{"compound": "acac ligand fragmentation (acac* → CH₃C(O)CHC(CH₂)O* + H*) on Co(0001)", "system": "acac: acetylacetonate", "method": "harmonic transition-state theory on RPBE//rev-vdW-DF2", "base-10 logarithm of the forward reaction rate constant in s⁻¹ at 200 °C": 3.9, "base-10 logarithm of the forward reaction rate constant in s⁻¹ at 300 °C": 5.6, "base-10 logarithm of the forward reaction rate constant in s⁻¹ at 400 °C": 6.8, "log10 of the reverse rate constant in s⁻¹ at 300 °C, per site at unit coverages": 6.0}
{"compound": "amorphous HfO2 with 6.7 OH per nm²", "system": "reaction Hf(NMe2)4 → HfC8H24N4(H)* (in which the surface's O-H bond parts, with what it took from the surface in brackets; Hf(NMe2)4 = tetrakis(dimethylamido)hafnium) at a full inhibitor layer of benzenethiol (bound by PhSH + OH* → C6H5S* + H2O; 4.2 per nm²), 1.19 nm² cell", "method": "r2SCAN+rVV10", "remark": "not checked against measurements; a product has no bond to the surface, and might desorb; one patch of a glass that a learned potential made; other bonds change too", "reaction energy from the separated reactants to the adsorbed products [eV]": -0.19}
{"compound": "bare ruthenium(0001)", "system": "reaction RuO4 → RuO3* + O* at a full inhibitor layer of C6H6 (bound by C6H6 → C6H6*; 2.5 per nm²), surface cell area 1.57 nm²", "method": "optB88-vdW//r2SCAN+rVV10", "remark": "not checked against measurements; includes a rearrangement of the surface; the inhibitors move aside, over an unknown barrier", "reaction energy from the separated reactants to the adsorbed products [eV]": -4.46}
{"compound": "gas-phase dissociation Y(SMe)3 → Y(SMe)2 + SMe", "method": "ωB97M-V//ωB97X-D3(BJ)", "remark": "not checked against measurements", "dissociation energy at 0 K [eV]": 3.87}
{"compound": "amorphous InGaZnO₄ bearing 6.9 OH groups per square nanometer", "system": "surface Zn atom (bonded to 3 O, and to Cl of the adsorbate; 3.3 Å below the adsorbate-free surface's top heavy atom) beside reacted GaCl3 (split into Cl2Ga (on O) and Cl (on Zn)), θ = 0.86 nm⁻²", "method": "PBEsol ΔSCF on r2SCAN+rVV10 geometries", "remark": "its lab check passed, but had no case like this; one small patch, and a learned potential made the glass; the surface is metastable, as it has a lower form; other products may be lower", "ΔBE(Zn 2p3/2) vs. the substrate peak [eV]": 0.24}
{"compound": "HF attack on cluster-modeled low-k organosilicate (Si(CH₃)(OH)₂-OSiH₃) in water with Si-O bond rupture", "system": "plus 3 explicit H2O, etchant conc. 1 M, proceeding associatively", "method": "PBE0-D3(BJ)/SMD//B3LYP-D4", "remark": "this method missed its lab check", "Gibbs free energy barrier at 25 °C (largest rise from the reactants or any preceding minimum) [kJ mol⁻¹]": 73.4, "log10 k (Eyring, per bond, k in s⁻¹, 25 °C, 1 M etchant)": -0.1}
{"compound": "gaseous CF3CHCHC(CF3)O", "system": "10 Pa diluted in 100 Pa N₂", "method": "unimolecular rate theory on PBE0-D3(BJ)", "remark": "the same calculation in ωB97M-V missed its lab check on main-group rates; faster routes may be missing", "common logarithm of the upper bound to the total one-step unimolecular thermal decomposition rate in s⁻¹ at 100 °C": -21.9, "common logarithm of the upper bound to the total one-step unimolecular thermal decomposition rate in s⁻¹ at 200 °C": -12.9, "common logarithm of the upper bound to the total one-step unimolecular thermal decomposition rate in s⁻¹ at 300 °C": -7.1, "common logarithm of the upper bound to the total one-step unimolecular thermal decomposition rate in s⁻¹ at 400 °C": -3.0, "minimum possible temperature for the overall single-step unimolecular decomposition rate to reach 0.01 s⁻¹ [°C]": 430}
{"compound": "A15 Nb₃Al", "space_group": "Pm3̄n", "system": "r²SCAN geometry", "method": "PBEsol + Boltzmann transport with a constant mean free path", "remark": "the same calculation in r2SCAN missed its lab check; the lattice has imaginary phonons at 295 K in one or more functionals", "295 K ordinary Hall coeff. (low field, − for electrons, + for holes) [×10⁻¹⁰ m³/C]": -1.74}
{"compound": "otherwise H-terminated Si(110)", "system": "reaction Ge2H6(g) → Ge2H5* + H* (dissociative adsorption) at two top atoms that surface each other across a trough (bare Si and bare Si), 1.25 nm² supercell", "method": "rev-vdW-DF2//r2SCAN+rVV10", "remark": "not checked against measurements", "adsorption energy before reaction (negative if bound) [eV]": -0.49, "ΔE_rxn from the separated reactants to the product [eV]": -2.63}
{"compound": "Si substituting for one Al atom at a depth of 4.9 Å in Al/Sc-terminated Al₃Sc(111)", "method": "RPBE on rescaled rev-vdW-DF2 geometries", "remark": "the same calculation in rev-vdW-DF2 missed its lab check on pure metals", "formation energy of substitutional Si on the Al site (referenced to the elemental solids) [eV]": 0.15}
{"compound": "Σ5 (001) coincidence-site-lattice twist boundary decorated with magnesium in body-centred cubic molybdenum", "system": "solute in place of Mo, solute density per area 1.01 nm⁻²", "method": "LAK + Landauer transport", "remark": "the same calculation in r2SCAN missed its lab check on pure metals' clean boundaries; may not be converged", "segregation-induced change in GB specific resistance [fΩ m²]": -0.030, "RA product [fΩ m²]": 1.15, "average electron reflection coefficient [%]": 58.0, "Landauer conductance per unit area [×10¹⁵ S/m²]": 0.5023}
{"compound": "Li₂AuTl", "space_group": "F4̄3m", "system": "r²SCAN geometry", "method": "r2SCAN + Boltzmann transport with a constant mean free path", "remark": "this method missed its lab check; the lattice has imaginary phonons at 295 K in one or more functionals", "apparent carrier concentration from the magnitude of the mean Hall coefficient at 295 K [×10²² cm⁻³]": 10.5, "Hall mobility per nm of mean free path at 295 K [cm²/(V s)]": 0.560}
{"compound": "bare Pt(111) slab", "system": "one impact of a neutral 6.8 eV Xe atom, θ_i = 45° from the normal, impact parameters b_1 = 0.97 Å and b_2 = 1.34 Å (both top-layer Pt), T_s = 0 K, depth = 0 at the topmost host atom, negative above", "method": "r2SCAN molecular dynamics", "remark": "one trajectory, not a mean", "rise in potential energy 369.3 fs into the simulation [eV]": 0.93}
{"compound": "gas-phase electron-impact dissociative ionization e + SiF₂Cl → SiFCl⁺ + F + 2e", "method": "r2SCAN-D4//ωB97X-D3(BJ)", "remark": "not checked against measurements", "thermodynamic energy threshold E_thr at 0 K [eV]": 14.67}
{"compound": "reaction RhCp(CO)2* + O* → RhCp(CO)* + CO2* on Rh(111) precovered with 10.2 O per nm²", "system": "supercell area of 1.57 nm²", "method": "harmonic transition-state theory on r2SCAN+rVV10//rev-vdW-DF2", "remark": "the same calculation in rev-vdW-DF2 missed its lab check on clean surfaces' barriers; the slab's lower magnetic state isn't used; may be too fast, as any rise to the separated fragments isn't counted", "log10 of the forward rate constant in s⁻¹ at 200 °C, per site at unit coverages": 0.0, "log10 of the forward rate constant in s⁻¹ at 300 °C, per site at unit coverages": 2.2, "log10 of the forward rate constant in s⁻¹ at 400 °C, per site at unit coverages": 3.8}
{"compound": "amorphous SiO₂ surface bearing 4.1 OH groups per nm²", "system": "bis(ethylcyclopentadienyl)ruthenium adsorbed on a full inhibitor layer of HCOOH (bound by HCOOH + OH* → CHO2* + H2O; 4.1 per nm²), surface cell area 1.45 nm²", "method": "r2SCAN+rVV10", "remark": "one patch of a glass that a learned potential made; the slab has a lower form", "shortest H–Si distance between the molecule and the surface (H in the molecule, Si in the surface) [Å]": 2.81, "vertical distance of the precursor's Ru above the undisturbed layer's highest heavy atom [Å]": 1.1, "Bader net charge of the adsorbate [e]": 0.06}
{"compound": "In-Ga-O in the amorphous phase (In:Ga at. ratio 1:2)", "system": "O atom (bonded to 1 In and 2 Ga; 3.76 Å from the defect) at an O vacancy (charge 0; the missing O was bonded to 1 In and 2 Ga; nearest metals Ga at 1.6 Å, Ga at 1.8 Å, In at 2.2 Å, Ga at 3.2 Å and Ga at 3.5 Å)", "method": "r2SCAN meta-GGA", "remark": "such values missed their lab check; a learned potential made the glass", "¹⁷O quadrupolar coupling constant C_Q [MHz]": -4.86, "EFG asymmetry parameter η": 0.42}
{"compound": "the aqueous equilibrium [Ba(H2O)9]²⁺ + H3SiO4⁻ ⇌ [Ba(H3SiO4)(H2O)7]⁺ + 2 H2O", "system": "ligand, in any protonation state: silicate", "method": "PBE0-D3(BJ)/SMD//B3LYP-D4 with 12 explicit outer waters", "remark": "the same calculation in ωB97M-V/SMD missed its lab check; the method's mean absolute error on like measurements is 2.2 log units", "lg K for complex formation at 25 °C": -2.9}
{"compound": "aqueous conversion of [Te(C6H5O7)(OH)4]⁻ (octahedral, singlet, ligand bound by 1 alcohol O and 1 carboxyl O, protonated at carboxyl O) to [TeO(C6H5O7)(OH)2]⁻ (octahedral, singlet, ligand bound by 1 alcohol O and 2 carboxyl O, protonated at carboxyl O)", "system": "balanced by liquid water; ligand, in any protonation state: citrate", "method": "PBE0-D3(BJ)/SMD//B3LYP-D4 with no outer waters", "remark": "not checked against measurements", "standard Gibbs energy difference (products − reactants) at 25 °C [kJ mol⁻¹]": -3.5}
{"compound": "reaction RuO2* → RuO* + O* on Al-terminated RuAl(100) precovered with 20.5 O per nm²", "system": "supercell area of 1.07 nm²", "method": "RPBE//rev-vdW-DF2", "remark": "the layer has a lower arrangement that the search missed; the surface itself rearranges; the layer rearranges into a higher form than its reference, and a lower one may exist; may include a further rebuilding of the surface; no saddle, and the path may rise further", "barrier along the proposed path, relative to the gas-phase reactant [eV]": 1.76}
{"compound": "tungsten (110) (clean starting surface, added hydrogen coverage 4.7 nm⁻²)", "system": "recoil ejection of H from the surface, outermost H atom with 3 H-W bonds to the surface, 3.329 eV recoil along the outward surface normal, 0.85 nm² cell, 0 K, single trajectory", "method": "r2SCAN molecular dynamics", "surface-normal KE of H (t = 2.19 fs) [eV]": 2.77, "surface-normal KE of H (t = 4.75 fs) [eV]": 1.71, "surface-normal KE of H (t = 8.2 fs) [eV]": 0.75, "surface-normal KE of H (t = 13.24 fs) [eV]": 0.35, "surface-normal KE of H (t = 20.04 fs) [eV]": 0.18}
{"compound": "gas-phase reaction TaHCl4 → TaCl3 + HCl", "method": "ωB97M(2)//PBE0-D3(BJ)", "remark": "not checked against measurements; the program warned about an electronic state", "one-step enthalpy of the transition state relative to the reactants at 298 K [kJ mol⁻¹]": 241.6}
{"compound": "surface step SiF* + H* → HF* + Si* over Si-terminated NbSi₂(101̄2)", "method": "RPBE//rev-vdW-DF2", "reaction barrier referenced to the separately adsorbed reactants [eV]": 2.28}
{"compound": "the aqueous cleavage of the Ge-Si bond of Ge(SiH3)(OH)2-SiH3 (a cluster model of SiGe) by F⁻", "system": "6 further explicit waters, etchant at 1 mol/L, an alternative to the lowest path found, associative path", "method": "ωB97M-V/C-PCM//B3LYP-D4", "remark": "this method missed its lab check; rough, as a constrained structure stands in for a saddle; ωB97M-V's barriers for Ge and SiGe are far above those from measured etch rates", "Gibbs free energy barrier at 25 °C (largest rise from the reactants or any preceding minimum) [kJ mol⁻¹]": 115.9}
{"compound": "amorphous In-Zn oxide (In:Zn = 1:1)", "system": "O atom (neighbours Zn at 1.93 Å (which has 5 O), Zn at 1.98 Å (4 O), Zn at 2.01 Å (4 O), In at 2.25 Å (6 O)), defect-free, quenched sample 3", "method": "LAK ΔSCF on r2SCAN geometries", "remark": "not checked against measurements; a learned potential made the glass", "O 1s core-level shift (CLS) from the mean O binding energy in the pristine film [eV]": -0.13}
{"compound": "wurtzite-structure AlN containing 4.17 at.% magnesium and 4.17 at.% tin relative to total cations", "system": "no applied stress, one quasirandom Al₄₄Mg₂Sn₂N₄₈ supercell, single-domain homogeneous reversal by way of the h-BN-type structure", "method": "HSE06 on r2SCAN+rVV10 geometries", "calculated bandgap energy (at the transition state) [eV]": 3.98}
{"compound": "(111) face of bare copper", "system": "ordered monolayer of the amine C10H6F17N (R-NH2 → RNH2*, R = 1H,1H,2H,2H-perfluorodecyl), 3.64 × 10¹⁴ molecules/cm², 2 per cell", "method": "optB88-vdW on rev-vdW-DF2 geometries", "remark": "not checked against measurements", "grafting energy per molecule from the vapour onto the ungrafted surface (favourable when negative) [eV]": -1.77}
{"compound": "perovskite YScO3", "system": "stress-free, space group Pnma, pseudocubic axes a ≤ b ≤ c, single domain at 0 K and fixed strain", "method": "DFT (PBEsol)", "minimum eigenvalue of the total (electronic + ionic) dielectric tensor": 22.2, "intermediate principal static dielectric constant": 25.6, "largest principal static dielectric constant": 34.3}
{"compound": "Al(CH₃CH(CH₂)CH₃)3 on the Al/Rh-terminated RhAl(110) surface", "method": "detailed balance with unit sticking on optB88-vdW//rev-vdW-DF2", "remark": "the same calculation in rev-vdW-DF2 missed its lab check on binding energies; some starts fell apart, so it may be short-lived", "lg(k_des/s⁻¹) at T = 200 °C": 0.0, "lg(k_des/s⁻¹) at T = 300 °C": 3.4, "lg(k_des/s⁻¹) at T = 400 °C": 5.7}
{"compound": "amorphous phase of In-Ga-Zn-O with 4:2:3 cation stoichiometry", "system": "O atom (bonded to 3 In and 1 Zn at 1.94 to 2.35 Å), sample 6, generated by quenching, no defect introduced", "method": "r2SCAN meta-GGA", "remark": "such values missed their lab check; a learned potential made the glass", "¹⁷O quadrupolar coupling constant C_Q [MHz]": 1.04, "EFG asymmetry parameter η": 0.51}
{"compound": "gas-phase ion-pair formation e⁻ + GaMeCl → GaCl⁻ + CH3⁺ + e⁻", "method": "PBE0-D3(BJ)//ωB97X-D3(BJ)", "remark": "not checked against measurements", "thermodynamic energy threshold E_thr at 0 K [eV]": 10.62}
{"compound": "aqueous [Pt(OH)5(H2O)]⁻", "system": "octahedral, singlet", "method": "ωB97M-V/SMD//B3LYP-D4 with no outer waters", "highest occupied molecular orbital (HOMO) energy [eV]": -9.374, "orbital energy of the possibly diffuse LUMO [eV]": 0.712, "gas-to-solution transfer energy (continuum solvent model) [kJ mol⁻¹]": -351.9, "dipole moment about the center of mass [D]": 5.71}